alpha-ScHO2 by LDA (remark: doubtful: it includes the strain energy of another functional's geometry) -> E_f -3.0 eV/atom [lab value: ScHO2 (orthorhombic): formation enthalpy -1093.3 kJ/mol (298 K)]
CSiO4 [P2_1, #4] by SCAN (remark: doubtful: it includes the strain energy of another functional's geometry) -> E_f -2.0 eV/atom
ordered Mg0.5Zn0.5O [P3m1, #156] by r2SCAN -> E_f -2.2 eV/atom
Fe2Cu2O3 [I4_1/amd, #141] by PBE+U -> E_f -1.1 eV/atom
NaInH4 [R-3m] by revPBE (remark: doubtful: it includes the strain energy of another functional's geometry) -> E_f 0.3 eV/atom
ordered ZrTaSi1.5Ge0.5 [Pm, #6] by PET-MAD-S 1.6 (machine-learned potential) -> E_f -0.4 eV/atom
Ti3WN4 [P-3m1, #164] by PET-OMAD-S (machine-learned potential) -> E_f -1.4 eV/atom
ordered AgGaSe1.5Te0.5 [P3m1, #156] by PBE+D3(BJ) -> E_f 0.0 eV/atom
ordered Mg0.5Cd0.25Zn0.25O [P4/mmm, #123] by optB88-vdW -> E_f -2.2 eV/atom
Nb3VP4 [Pmm2, #25] by PBEsol (remark: doubtful: it includes the strain energy of another functional's geometry) -> E_f -1.0 eV/atom
Pb2LiO6I [Fm-3m, #225] by MACE-MPA-0 (machine-learned potential) -> E_f -1.1 eV/atom
ZrSc2PbO6 [I-42m, #121] by AM05 (remark: doubtful: it includes the strain energy of another functional's geometry) -> E_f -2.8 eV/atom
NbN [P63mc] by SevenNet-0 (machine-learned potential) -> E_f -0.7 eV/atom [lab value: NbN (phase not stated): formation enthalpy -236.4 kJ/mol (298.15 K)]
SnTe2 [Fd-3m, #227] by PBEsol+SOC (remark: doubtful: it includes the strain energy of another functional's geometry) -> E_f -0.1 eV/atom
Ni2Mo3P [Fd-3m, #227] by PBE -> E_f -0.2 eV/atom
Bi4Pd3Co [Cmc2_1, #36] by PBE -> E_f -0.1 eV/atom